Computed values

Formula  Space group  System  experiment  Theory  Remark  Result
orthorhombic Cd$_2$SeS  Pmn2$_1$  -  -  revTPSS  doubtful: it includes the strain energy of another functional's geometry  formation energy -0.55 eV/atom
LiPO2H2  C2/m  sheet, 1 layer  -  PBE+D3(BJ)  -  height between the outermost atoms 5.275 Å; lattice constant a 5.254 Å; lattice constant b 9.196 Å
trigonal Ge$_6$SiC  P3m1  -  -  PBEsol  -  density of states within about 0.2 eV of the Fermi level 0.077 states/eV per atom
PbSiGe2  Pmn21  neutral Pb-on-Si antisite, 32-atom cell  -  PBE  -  density of states within about 0.4 eV of the Fermi level 0.141 states/eV per atom
AlSb  -  -  electron mass = 0.3 m_e (optical)  PBEsol  -  mean electron effective mass 0.33 m_e
willemite-II Si$_3$N$_4$  -  neutral V$_{\mathrm{Si}}$ center, supercell of 28 atoms  undoped Si3N4 (amorphous): band gap = 5.0 eV (298 K)  PBEsol0  -  calculated widest gap near the Fermi level 2.986 eV; calculated gap between filled and empty levels 2.107 eV; net spin moment of the cell 4 μB; largest spin moment on one atom 0.529 μB
tetragonal Zn$_2$SiGeAs$_4$  I$\bar{4}$  -  -  r²SCAN  -  calculated band gap 0.99 eV
trigonal Zn$_2$SeTe  P3m1  (11$\bar{2}$0) facet, film 8.4 angstroms in thickness  -  HSE06@PBE  -  ionization energy 6.07 eV
trigonal AlBN$_2$  P3m1  neutral B$_{\mathrm{Al}}$ center, 36-atom cell, chemical potentials of the pure elements  -  PBEsol  -  formation energy -0.04 eV
monoclinic TaNbO$_5$  Pm  Mo$_{\mathrm{Nb}}$ center, substituted fraction x = 1/4  -  AM05  doubtful: the moment doesn't fit the electron count, so bands are partly filled on this k-mesh  net spin moment of the cell 0.770 μB; largest spin moment on one atom 0.539 μB
Ta$_2$NbSnTe$_4$Se$_4$  -  atomically thin sheet  -  PET-OMat-S (machine-learned potential)  doubtful: the cell and its end members may not have kept one structure  energy of mixing from TaNbTe2Se2 and TaSnTe2Se2 as such sheets 28.69 meV/atom
hexagonal La$_2$Si$_3$O$_9$  P6$_3$/m  B$_{\mathrm{Si}}$ center, substituted fraction x = 1/6  -  HSE06  -  calculated widest gap near the Fermi level 4.334 eV; calculated gap between filled and empty levels 1.809 eV; net spin moment of the cell 1 μB; largest spin moment on one atom 0.399 μB
Hg2SeTe  Pmc21  (010) surface, 7.7 Å film  -  PBEsol  -  surface energy 0.14 J/m2
CdHgTe$_2$  -  slab model of the (11$\bar{2}$0) surface, thickness ≈ 9 Å, indexed as {110} in the underlying cubic cell  -  HSE06  -  electron affinity 3.88 eV
W  -  (1 1 1) facet, film 3.6 angstroms in thickness  work function = 4.47 eV (bcc, single crystal, (111) face, field emission retarding potential)  PBEsol  -  work function 4.32 eV
δ-WN  P$\bar{6}$m2  Ta$_{\mathrm{W}}$ center, substituted fraction x = 1/18  -  LAK  -  density of states within about 0.4 eV of the Fermi level 0.501 states/eV per atom